First-principles data

Compound  Space group  System  Theory  Remark  Result  lab value
Na₄SnS₄ (sodium tin sulfide)  P4̄2₁c, #114  (001)-oriented surface, t_film = 14.0 Å  HSE06@PBE  -  theoretical band-gap energy 3.00 eV  bulk Na4SnS4 (tetragonal, second modification): band gap = 3.25 eV
rock-salt CdS  Fm3̄m, #225  Sb incorporated on the S sublattice, substitution level 1/16  GGA-PBEsol  -  energy of substitution 2.45 eV  -
La₂YLuO₆ (lanthanum yttrium lutetium oxide)  P3m1, #156  (112̄0)-oriented surface, t_film = 3.8 Å  GGA-PBE  -  theoretical band-gap energy 2.69 eV  -
YPbPS  -  (110)-oriented film, thickness t ≈ 12 Å (ordered-cell indices), In substitution at the outermost Y sites  revPBE  -  theoretical band-gap energy 0.00 eV  -
chalcopyrite CdGeAs₂  -  (110)-oriented surface, t_film = 16.8 Å  GGA-PBEsol  -  surface formation energy 0.58 J/m2  -
Ti₂GaAs₃ (titanium gallium arsenide)  P6̄m2, #187  neutral Ti vacancy, calculated in a cell of 24 atoms  GGA-PBEsol  -  mean radial displacement of the defect's first coordination shell (positive outward) -0.183 Å; maximum host-atom displacement 0.403 Å  -
Y₃Sc₂In₃N₈ (yttrium scandium indium nitride)  Pm, #6  Ti incorporated on the Sc sublattice (site 2 of 2), substitution level 1/4  GGA-PBE  -  lattice parameter a 6.373 Å; lattice parameter b 3.678 Å; c-axis length 11.18 Å; ⟨d⟩ from the doped site to its 4 NNs 2.007 Å; per-atom volume change ΔV/V_0 -0.249 %  -
rhombohedral BiAlO₃  R3c, #161  Hf incorporated on the Bi sublattice, doped with 12.5% hafnium  DFT-LDA  -  theoretical max. energy gap near E_F 2.877 eV; theoretical ε(lowest unoccupied) − ε(highest occupied) 0.000 eV  -
MgIn2TiN4  P-6m2  -  GGA-PBE  -  theoretical band-gap energy 0.41 eV  -
GeSi₃C₃Sn  P3m1, #156  Ga incorporated on the Ge sublattice, substitution level 1/4  DFT-LDA  doubtful  density of states within about 0.4 eV of the Fermi energy 0.139 states/eV per atom  -
LuNi₂B₂C  I4/mmm, #139  -  AM05  doubtful: it includes the strain energy of another functional's geometry  heat of formation -0.54 eV atom⁻¹  -
Ca-Au compound CaAu₅  F4̄3m, #216  -  GGA-PBE  -  density of states within about 0.4 eV of the Fermi energy 0.310 states/eV per atom  -
CsBr (cesium bromide)  I4/mmm, #139  neutral Cs vacancy, 32-atom supercell at -1.5% (001) epitaxial strain  GGA-PBE  -  mean radial displacement of the defect's first coordination shell (positive outward) 0.147 Å; maximum host-atom displacement 0.190 Å  -
Co-Ni-Cu compound CoNiCu  P3m1, #156  -  revTPSS  -  density of states within about 0.4 eV of the Fermi energy 1.005 states/eV per atom; spin polarization near E_F -65.04 %; largest single-site spin moment (m_max) 1.659 Bohr magnetons  -
GaAl₃B₂N₆  Cm, #8  neutral B vacancy (site 2 of 2), 36-atom simulation cell, with respect to the elemental phases  GGA-PBE  doubtful: it includes the strain energy of another functional's geometry  E_form 6.97 eV  -
LiBiSeTe  Pmn2₁, #31  (100)-oriented surface, t_film = 8.9 Å  rev-vdW-DF2  -  electron affinity (EA) 4.33 eV  -